Simulation summary

compound, space group, system, functional, result
LiAl(SO3)2·10H2O, No. 1, -, r²SCAN+rVV10, modulus of elasticity in shear 17 GPa; Young's modulus (Y) 43 GPa
ZnGeC, No. 164, -, DFT-r2SCAN, ρ_calc 5.58 g/cm3; ΔE vs. competing phases 356 meV/atom; energy of cohesion 3.97 eV/atom; electronic density of states at the Fermi level N(EF) 0.22 per eV per atom
Hf-V-Ni compound Hf2V5Ni3, No. 51, -, DFT-r2SCAN, V/N 14 Å^3/atom
manganese gold oxide Mn2Au2O5, No. 5, -, r²SCAN+U, ΔHf -1.2 eV/atom
copper indium oxide CuInO, No. 143, -, DFT-r2SCAN, V/N 14 Å^3/atom
B3NO6, No. 1, -, DFT-HSE06, calculated energy band gap 2.4 eV
CuIn2O4, Imma, -, r²SCAN+U, modulus of elasticity in shear 46 GPa; Young's modulus (Y) 125 GPa
beryllium molybdenum oxide BeMoO4, No. 82, (123)-oriented surface, DFT-r2SCAN, surface energy γ 0.4 J m-2